Calculated properties

When HfZr4N5 in R-3m is calculated with r2SCAN, the V/N is 12.0 Å³ per atom. When a TlAuBr4(101) slab in C2/c is calculated with r2SCAN+rVV10, the surface energy γ is 0.22 J/m². We ran r2SCAN on an In2AsP(100) slab in P-4m2 and found that its surface energy γ is 0.64 J/m². When an In2BiTe(10-14) slab in R-3m is calculated with r2SCAN+rVV10, the surface energy γ is 0.39 J/m². We ran r2SCAN+rVV10 on a K2ZnBr4(100) slab in P21/m and found that its surface energy γ is 0.25 J/m². We ran LDA on ScHfSn in P4/nmm and found that its magnetization M is 0.00 μB/atom. We ran derived from HSE06, and from the study of doping limits (r2SCAN, against HSE06's band edges) on SrAl2Te4 in P4/nbm and found that its energy span from the hole-doping limit to the electron-doping limit is 1.90 eV. When an YCu(210) slab in Pm-3m is calculated with r2SCAN, the vacuum work function is 3.29 eV.